Calculated properties

Q: What does HSE06 on r²SCAN geometries give for an O atom (neighbours Zn at 2.04 Å (which has 4 O), In at 2.08 Å (4 O), In at 2.29 Å (6 O), In at 2.45 Å (5 O); 2.83 Å from the defect) at an O vacancy holding one H (charge +1; as H on metal; the missing O was bonded to 1 In and 2 Zn; nearest metals Zn at 2.0 Å, In at 2.1 Å, Zn at 2.3 Å, Ga at 2.8 Å and Ga at 3.0 Å) in InGaZnO<sub>4</sub> in the amorphous state (remark: such values missed their lab check; a learned potential made the glass)?
A: The electric quadrupole coupling constant C_Q of the O-17 nucleus is 3.41 MHz and the asymmetry parameter of the nuclear quadrupole interaction is 0.65.